First-principles data

According to DFT (PBEsol), the (110) surface plane of MoPt₂ in #71 (9.0-Å-thick slab) has a γ_surf of 2.3 J/m^2.

According to DFT (PBEsol), Ba₂ZnSn in #11 has a calculated band gap E_g of 0.0 eV.

At the DFT (PBEsol) level, In₄GaScN₆ in #25 shows a m_e* of 0.12 m_0.

At the r2SCAN meta-GGA level, the point defect Ag_Ti in Ti₂In₅ in #127 (1/8 substitution) shows a near-Fermi-level density of states (DOS, window half-width ≈ 0.4 eV) of 0.613 states/eV per atom.

According to HSE06 hybrid DFT, MgCd3Zn2Se6 in Cm has a mean Se–neighbor distance (4 nearest neighbors) of 2.586 Å.

At the HISS level, the (001) surface of Sc3Hf2N4 in C2/m (13.4 Å film) shows a near-Fermi-level density of states (DOS, window half-width ≈ 0.2 eV) of 0.348 states/eV per atom.

At the mBEEF level, a neutral Pb vacancy (next to 6 S) in Pb3S2Se in P4/mmm (24-atom cell, from the pure elements) (remark: doubtful: it includes the strain energy of another functional's geometry) shows a formation energy of 2.5 eV.

According to r2SCAN meta-GGA, the (10-10) surface plane of C14 Laves phase KAg₂ (14.9-Å-thick slab) has a mean nearest-neighbour (NN) spacing of 3.025 Å, a z_max − z_min of the slab's atomic positions of 14.41 Å and a smallest interatomic separation of 2.755 Å.

At the PBEsol+DMFT level, a (10-10) film of Ta₂Nb (≈12-Å-thick layer, film plane {211} in the underlying cubic frame, outermost Ta exchanged for Cr) shows a calculated band gap E_g of 0.0 eV.

At the WC level, a (11-20) film of Rh₂CoAl (around 8 Å in thickness) shows a near-Fermi-level density of states (DOS, window half-width ≈ 0.2 eV) of 1.228 states/eV per atom, a spin polarization near E_F of -14.45 % and a largest local spin magnetic moment μ_spin of 1.500 Bohr magnetons.

At the HSE06 hybrid DFT level, Pd₄Cu₅ in #71 shows a calculated band gap E_g of 0.0 eV.

At the DFT (PBEsol) level, La₂C₂O in #15 shows a cell volume per atom of 18 Å^3/atom.

At the r²SCAN+D4+SOC level, In₂Sb₂Se₃Te₃ in #12 (remark: doubtful: it includes the strain energy of another functional's geometry) shows a ΔE_f of -0.3 eV/atom.

At the r²SCAN+D3(BJ) level, a (010) film of Al₂BAs₃ (thickness t ≈ 11 Å (ordered-cell indices)) shows an ionization energy of 4.8 eV.

According to DFT (PBEsol), the point defect V_Ti⁰ (site 3 of 3) in ZrTi₃C₃N in #160 (32-atom supercell, referenced to the pure elements) has a formation energy of 7.3 eV.

According to DFT (PBEsol), the point defect Cu_Rh (next to 2 Rh and 6 Sn) in Rh₃Sn₄ in #166 (1/12 substitution) has an energy of substitution of 0.5 eV.

At the WC level, the point defect Te_Co⁰ in CoGeTe in #61 (24-atom supercell) (remark: doubtful) shows a total spin moment per cell of 0.001 Bohr magnetons and a largest local spin magnetic moment μ_spin of 0.000 Bohr magnetons.

At the DFT (PBEsol) level, the (101) surface plane of La₃Cr₂N₆ in #139 (3.7-Å-thick slab) shows a near-Fermi-level density of states (DOS, window half-width ≈ 0.2 eV) of 0.448 states/eV per atom and a spin polarization near E_F of 99.74 %.

At the DFT (PBEsol) level, AuCu₅Zn₂ in #55 shows a near-Fermi-level density of states (DOS, window half-width ≈ 0.4 eV) of 0.291 states/eV per atom.

At the r²SCAN+rVV10 level, Co substituting for Ir (next to 4 In and 8 Ir) in Ir6InAl in P4/mmm (1 in 24) shows a near-Fermi-level density of states (DOS, window half-width ≈ 0.4 eV) of 0.920 states/eV per atom, a spin polarization near E_F of -2.75 %, a total spin moment per cell of 1.973 Bohr magnetons and a largest local spin magnetic moment μ_spin of 1.884 Bohr magnetons.

At the HSEsol level, the (100) surface of BaIr2As2 in I4/mmm (8.1 Å film) (remark: doubtful: it includes the strain energy of another functional's geometry) shows a γ_surf of 1.0 J/m^2.

According to r²SCAN+SOC, the point defect Cd_Al (next to 6 Al and 8 Ru) in Ru₃PtAl₄ in #47 (1/16 substitution) (remark: doubtful: it includes the strain energy of another functional's geometry) has an energy of substitution of 3.0 eV.

According to r²SCAN+rVV10, the (11-20) surface plane of NbIrCo in #194 (8.4-Å-thick slab) has a near-Fermi-level density of states (DOS, window half-width ≈ 0.2 eV) of 0.832 states/eV per atom.

At the DFT (PBEsol) level, the (110) surface plane of V₂Ru₂Ga in #63 (8.9-Å-thick slab) shows a calculated band gap E_g of 0.0 eV.